DFT results

DFT-PBEsol gives La2NiAl4Ge2 (space group I4/mmm) a formation energy of -0.65 eV per atom.